Compound & Symmetry & Case & Functional & Remark & Formation enthalpy [eV] \\
\hline
Pt4Ag5 & I4/mmm & neutral Ag-on-Pt antisite, 27-atom cell, Ag-rich & r2SCAN-L & doubtful: it includes the strain energy of another functional's geometry & -0.17 \\
GaIn$_5$P$_4$Sb$_2$ & C222 & neutral P self-interstitial, 24-atom cell, from the pure elements & DFT (LDA) & doubtful: it includes the strain energy of another functional's geometry & 2.13 \\
Al2NP & P-4m2 & neutral Cu interstitial, 32-atom cell, from the pure elements & optB88-vdW & doubtful: it includes the strain energy of another functional's geometry & 1.72 \\
CsP$_2$S$_7$V & C2 & neutral S vacancy (site 4 of 4), 33-atom cell, from the pure elements & PET-OMat-S (machine-learned potential) & - & 0.97 \\
AlAs$_5$B$_2$Ga$_2$ & R3m & neutral Ga vacancy (site 1 of 2), 30-atom cell, from the pure elements & DFT-PBEsol & - & 1.66 \\
ScZn$_3$InO$_6$ (scandium zinc indium oxide) & R3m & neutral O vacancy (site 4 of 6), 33-atom cell, from the pure elements & DFT-r2SCAN & - & 6.26 \\
Ba2Rh3IrSn4 & P-4m2 & neutral Ir interstitial, 30-atom cell, from the pure elements & DFT-HSE06 & doubtful: it includes the strain energy of another functional's geometry & 1.56 \\
W8Cr & I4/mmm & neutral W vacancy (14-fold site), 27-atom cell, W-rich & r2SCAN+rVV10 & doubtful & 3.91 \\
Cd$_3$MgS$_3$Te & Cm & neutral Cd vacancy (site 5 of 6), 32-atom cell, from the pure elements & PET-MAD-S 1.6 (machine-learned potential) & - & 3.29 \\
BaAgAlGe$_2$ (barium silver aluminum germanide) & I-4m2 & neutral Al-on-Ag antisite defect, 25-atom cell, from the pure elements & AM05 & doubtful: it includes the strain energy of another functional's geometry & 0.24 \\
S$_2$Se$_2$SnTi & P-3m1 & neutral S-on-Sn antisite defect, 54-atom cell, from the pure elements & r2SCAN+D3(BJ) & - & 2.08 \\
La-Ni-Bi compound LaNiBi & F-43m & neutral Ni-on-Bi antisite defect, 24-atom cell, from the pure elements & DFT-PBEsol & - & 3.38 \\